DFT results

Mg2AgAl (space group Amm2) / r2SCAN / optical reflectivity R at 450 nm: 79 % / optical reflectivity R at 550 nm: 76 % / optical reflectivity R at 633 nm: 77 % / optical reflectivity R at 650 nm: 77 %
Tl2Fe(SO4)2·6H2O (space group P21/c) / r2SCAN+U / V/N: 11.0 Å^3/atom
KNpF5 (space group C2/c) / r2SCAN+U / largest local spin moment inside an integration sphere: 2.53 μ_B / mean spin-splitting energy over the uppermost 1 eV of the occupied bands: 0.001 eV / average spin splitting in the lowest 1 eV of unoccupied states: 0.001 eV / energy difference E_non-AM − EAM between the most stable non-altermagnetic and altermagnetic orders: 0.0 meV per magnetic atom
Sc4Zn3Ga (space group R-3m) / r2SCAN / per-atom electron population of the occupied Ga(4p) states: 3.0 / occupied Ga 4p band centre relative to EF: -2.27 eV
AgGe2SiP4 (space group Fmm2) / r2SCAN / unscreened free-carrier plasma energy ħω_p: 3.49 eV / lowest unscreened intraband plasma energy over electric-field directions: 1.45 eV / ħω of the lowest plasmon: 17.34 eV / percentage of solar radiation absorbed by an opaque slab: 60 % / visible light transmission (VLT) through a 10 nm film: 41 % / width of the photon-energy range with hyperbolic dispersion: 0.71 eV
YbCd(OH)2Br2 (space group P3m1) / r2SCAN+rVV10 / DOS(EF) (with SOC): 0.64 per eV per atom
Y2RuGa (space group P4/mmm) / r2SCAN / avg. Bader vol. (Y): 15.5 Å^3 / avg. Bader vol. (Ru): 28.1 Å^3 / avg. Bader vol. (Ga): 25.1 Å^3
CoNi2Pt (space group Pmm2) / r2SCAN / ρλ along the worst axis: 9.10 ×10⁻¹⁶ Ω m² / spin polarization of the current: 46 %